Calculated properties

crystal  space group  functional  G [GPa]  Young's modulus [GPa]
K$_2$PdF$_4$ (potassium tetrafluoropalladate(II))  #12  r²SCAN+rVV10  14  37
CuGeSbTe  #160  r²SCAN+rVV10  24  64
Pd$_4$PbSb$_3$  #187  r²SCAN  31  85
FeCo$_3$Ge  #63  r²SCAN  97  249
Cu$_3$Al$_4$  #230  r²SCAN  60  155
ZnInAsSe  #160  r²SCAN+rVV10  28  72
Zr$_2$RhAu$_3$  #99  r²SCAN  36  100
TiPtAl  #194  r²SCAN  59  158
Cs$_3$Tl$_2$I$_7$  #139  r²SCAN  4  12
Ru$_3$Rh$_5$  #25  r²SCAN  133  348
RbAlO$_2$ (rubidium aluminate)  #227  r²SCAN  47  122
BaSrO$_2$  #123  r²SCAN  46  116